## SnSbCl (No. 156), at 2 gigapascals
r2SCAN+D3(BJ) results
average volume per atom: 28.7 Å3/atom

## AlB4N4P (No. 8), at 7.5 gigapascals
rev-vdW-DF2 results
volumetric mass density: 2.871 g/cc
average nearest-neighbor distance: 1.519 Å
minimum first-shell coordination distance d_min of N: 1.377 Å
distance from nitrogen to the furthest atom in its first coordination sphere: 1.574 Å
volume strain εV: -19.21 %

## Cs2CdSnCl6 (cesium cadmium tin chloride) (No. 123)
GGA-PBEsol results
volumetric mass density: 3.791 g/cc
average nearest-neighbor distance: 2.849 Å
lattice constant a: 5.408 Å
lattice parameter c: 10.63 Å
mean Cd-site bond distance (CN = 6): 2.647 Å

## CrFeP2 (chromium iron phosphide) (No. 164)
GGA-PBEsol results
volumetric mass density: 5.933 g/cc
average nearest-neighbor distance: 2.261 Å
lattice constant a: 3.168 Å
lattice parameter c: 5.468 Å
mean P-site bond distance (CN = 6): 2.284 Å